Calculated properties

Q: What does RPBE give for the (001) surface of Fe4Al3 (I4/mmm)?
A: The nitrogen adsorption energy calculated with the RPBE functional is -0.04 eV.